Calculated properties

formula & case & functional & remark & result \\
\hline
α-cristobalite SiO$_2$(101) surface with 4.9 single silanol groups per nm² & band of the bend of CH bonded to two C and Ru (mixed with the C-C stretch of CH bonded to two C and Ru; the 4th highest in wavenumber of 8 such; 2 modes per cell) at the reacting site after the step Ru(chd)(CO)3 → Ru(chd)(CO)2* + CO (chd = 1,3-cyclohexadiene), 1.6 nm² supercell & GGA-PBEsol & not checked against measurements; the product may have lower forms & infrared intensity per cell for polarization perpendicular to the surface 4.0 km/mol \\
β-Si$_3$N$_4$(0001) functionalized with NH$_2$ at 6.0/nm² and NH at 6.0/nm² & band of the symmetric N-H stretch of weakly hydrogen-bonded NH2 bonded to Si (3 modes per cell) at the reacting site before the step N-H* + SiPh(OMe)3 → N-SiPh(OMe)2* + MeOH, 1.5 nm² supercell & r2SCAN+rVV10 & not checked against measurements & infrared intensity per cell for polarization perpendicular to the surface 0.0 km/mol \\
bare Rh(111) & band of the antisymmetric C-H stretch of CH3 bonded to O (2 modes per cell) at the reacting site before the step OMe* + H* → MeOH (earlier: MeOH dissociates at a bond to H), 1.0 nm² cell & GGA-PBEsol & not checked against measurements & infrared intensity per cell for polarization perpendicular to the surface 0.0 km/mol \\
dimerized 2×1 (100) surface of Si$_{0.5}$Ge$_{0.5}$ with one hydrogen atom chemisorbed on each dimer atom & band of the Ge-H stretch of GeH bonded to three Si (one mode per cell) at the reacting site after the step Si-H* + Hf(NEtMe)4 → Si-Hf(NEtMe)3* + HNEtMe, 1.2 nm² supercell & rev-vdW-DF2 & not checked against measurements; one random arrangement of the alloy; the product may have lower forms & infrared intensity per cell for polarization perpendicular to the surface 12 km/mol \\
otherwise H-terminated Si(001)-2×1 & band of the wag of GeH2 bonded to two Ge (one mode per cell) at the reacting site after the step Ge2H6(g) → Ge2H5* + H* (at the two atoms of one dimer (bare Ge and bare Ge)), 2.4 nm² supercell & rev-vdW-DF2 & not checked against measurements; the product may have lower forms & infrared intensity per cell for polarization perpendicular to the surface 37 km/mol \\
bare (100) surface of TiN & band of the antisymmetric Ti-N stretch of N bonded to Mo and five Ti (mixed with the N-Mo stretch of Mo bonded to Cl, N and two O; the higher in wavenumber of 2 such; one mode per cell) at the reacting site after the step MoO2Cl2 → MoO2Cl* + Cl*, 1.2 nm² supercell & rev-vdW-DF2 & not checked against measurements; the product may have lower forms & infrared intensity per cell for polarization perpendicular to the surface 0.1 km/mol \\
pristine Ru(0001) slab & band of the umbrella of CH3 bonded to N (mixed with the antisymmetric deformation of CH3 bonded to N; 10 modes per cell) at the reacting site after the step Ta(NMe2)5 → Ta(NMe2)4* + NMe2*, 1.0 nm² supercell & r2SCAN+rVV10 & not checked against measurements; the product may have lower forms & infrared intensity per cell for polarization perpendicular to the surface 3.4 km/mol \\
AlN(10-10) fully covered with Al–NH$_2$ and N–H groups (one adsorbate per top-layer Al or N) & band of the scissor of NH2 bonded to Al and Hf (one mode per cell) at the reacting site before the step N-H* + N-Hf(NH2)3* → (N)2Hf(NH2)2* + NH3 (earlier: HfCl4 binds at N-H and loses Cl as HCl, then NH3 replaces the grafted group's Cl with NH2, releasing HCl (three times)), 0.9 nm² supercell & GGA-PBEsol & not checked against measurements; another conformer than in r2SCAN+rVV10; rough, from few k-points & IR band intensity per simulation cell (sum over both field directions parallel to the surface) 11 km/mol \\